Calculations on Ti₂HfS₃Se₃ (space group P3m1) with rVV10 yield an average volume per atom of 22.2 Å3/atom.
With r2SCAN+D3(BJ), we obtain for α-NSe (remark: without LO-TO splitting) a highest Γ-point phonon frequency of 814 cm-1.
Calculations on GaZn₃Zr₂ (space group Pmm2) with MACE-MPA-0 (machine-learned potential) yield an average volume per atom of 17.4 Å3/atom.
With AK13, we obtain for MgCu₂SiS₄ (space group I4̄2m) (on the lattice of Cu2CdSiS4) a calculated minimum vertical band gap of 2.740 eV. Experimentally, unstrained MgCu2SiS4 (orthorhombic, Pmn21) has a band gap of 3.2 eV.
With PBEsol, we obtain for SnHfS₄ (space group I4̄) a min. optical phonon freq. at Γ (imag. as negative) of 62.45 cm-1, an ε_∞ (isotropic average) of 5.834 and a direction-averaged n(0) of 2.415.
With r2SCAN+rVV10, we obtain for Mo₂Ti₂Se₅Te₃ (space group P3m1) (+2% biaxial strain in the (0001) plane) (remark: without LO-TO splitting) a highest Γ-point phonon frequency of 324 cm-1.
With r2SCAN, we obtain for B2 BaTe (at 3 GPa) an orientation-averaged phonon thermal conductivity at 300 K of 3.458 W/m·K and a κ_l,avg (300 K, no isotope scattering) of 3.506 W/m·K.
Calculations on B4N3P (space group Pm) with TASK yield a hole eff. mass (directional harmonic avg.) of 0.270 m_e.